Computed values

AlH(acac)(ads) → AlH(ads) + acac(ads) on Ru(0001), acac: acetylacetonate by RPBE//rev-vdW-DF2 → transition-state energy relative to the adsorbed reactant 2.31 eV